First-principles data

AuGa2/InAs(001) Schottky junction; DFT (r2SCAN); interfacial energy γ: 0.60 J m-2
BaAgAu2Ga2 (P-3m1); DFT (r2SCAN); principal component of the electric field gradient at the gold site: 7.77 ×10²¹ V/m²; η_Q(Au): 0.00; magnitude of the Au quadrupole coupling constant: 103 MHz; highest ν_NQR(Au): 51.4 MHz